Calculated properties

NiIrSn2 (Pmma)
functional: r²SCAN
volume: 18.4 Å³ per atom

F$_{5}$PdTl$_{2}$ (P4/mmm, tetragonal)
functional: r²SCAN
volume: 19.1 Å³ per atom

AcAgOSe (P4/nmm)
functional: r²SCAN
volume: 21.4 Å³ per atom

BeCl$_{4}$Ra (Pnna, orthorhombic)
functional: r2SCAN+rVV10
volume: 27.3 Å³ per atom